Q: What does LAK on r²SCAN geometries give for heavily hafnium-doped β-Ga2O3 (C2/m) with dopants occupying 8.33% of the gallium sites (3.2×10²¹ atoms/cm³) (periodically repeated neutral dopants, site with 6 O neighbors, r2SCAN lattice constants of the pristine host, no SOC) (remark: not checked against measurements)?
A: The mean energy Ed − Ev of the Hf-derived d level within the conduction band is 6.31 eV, the onset of the Hf d band within the conduction band, measured from the valence band top is 5.82 eV, the upper edge of the Hf d level in the conduction band relative to the VBM is 6.87 eV, the fractional occupation of the Hf d level in the conduction band is 0.0 % and the Hf contribution to the Hf d-derived level in the conduction band is 60 %.

Task: estimate the TASK on r²SCAN geometries result for β-Ga2O3 (C2/m) with Hf on 4.17% of the Ga sites (1.6×10²¹ cm⁻³) (periodic array of neutral dopants, site beside 6 O, at the undoped r2SCAN lattice, site symmetry m, no spin-orbit coupling) (remark: not checked against measurements).
Answer: mean energy Ed − Ev of the Hf-derived d level within the conduction band 6.76 eV, onset of the Hf d band within the conduction band, measured from the valence band top 6.23 eV, upper edge of the Hf d level in the conduction band relative to the VBM 7.11 eV, fractional occupation of the Hf d level in the conduction band 0.0 % and Hf contribution to the Hf d-derived level in the conduction band 58 %

Q: What does LAK on r²SCAN geometries give for the R3m phase of InGaZnO4 with hafnium impurities occupying 6.25% of the indium lattice sites (7.7×10²⁰ per cm³) (crystal with Ga and Zn in separate layers, periodic array of neutral dopants, at the undoped r2SCAN lattice, site symmetry 3m, no spin-orbit coupling) (remark: not checked against measurements; another form is close in energy, and other methods may prefer it)?
A: The mean energy Ed − Ev of the Hf-derived d level within the conduction band is 5.21 eV, the onset of the Hf d band within the conduction band, measured from the valence band top is 4.89 eV, the upper edge of the Hf d level in the conduction band relative to the VBM is 5.69 eV, the fractional occupation of the Hf d level in the conduction band is 0.0 % and the Hf contribution to the Hf d-derived level in the conduction band is 42 %.

Task: estimate the DFT-r2SCAN result for SnO2:Hf (P42/mnm, 6.25% of the Sn sublattice, [Hf] = 1.7×10²¹ cm⁻³) (periodic dopants in the neutral charge state, lattice vectors of the r2SCAN-relaxed undoped host, spin-orbit effects omitted) (remark: not checked against measurements).
Answer: mean energy Ed − Ev of the Hf-derived d level within the conduction band 4.92 eV, onset of the Hf d band within the conduction band, measured from the valence band top 4.67 eV, upper edge of the Hf d level in the conduction band relative to the VBM 5.38 eV, fractional occupation of the Hf d level in the conduction band 0.0 % and Hf contribution to the Hf d-derived level in the conduction band 38 %

Q: What does LAK on r²SCAN geometries give for crystalline InGaZnO4 (R3m) at a substitutional Hf doping level of 1.4×10²¹/cm³ (In-site fraction 11.1%) (non-SOC calculation, crystal with distinct Ga and Zn layers, ordered array of charge-neutral dopants, local symmetry Cs, undoped lattice constants from r2SCAN) (remark: not checked against measurements; another form is close in energy, and other methods may prefer it)?
A: The mean energy Ed − Ev of the Hf-derived d level within the conduction band is 5.28 eV, the onset of the Hf d band within the conduction band, measured from the valence band top is 4.77 eV, the upper edge of the Hf d level in the conduction band relative to the VBM is 5.88 eV, the fractional occupation of the Hf d level in the conduction band is 0.0 % and the Hf contribution to the Hf d-derived level in the conduction band is 45 %.

Task: estimate the LAK on r²SCAN geometries result for SnO2:Hf (P42/mnm, 4.17% of the Sn sublattice, [Hf] = 1.1×10²¹ cm⁻³) (periodic dopants in the neutral charge state, lattice vectors of the r2SCAN-relaxed undoped host, spin-orbit effects omitted) (remark: not checked against measurements).
Answer: mean energy Ed − Ev of the Hf-derived d level within the conduction band 5.24 eV, onset of the Hf d band within the conduction band, measured from the valence band top 5.05 eV, upper edge of the Hf d level in the conduction band relative to the VBM 5.54 eV, fractional occupation of the Hf d level in the conduction band 0.0 % and Hf contribution to the Hf d-derived level in the conduction band 40 %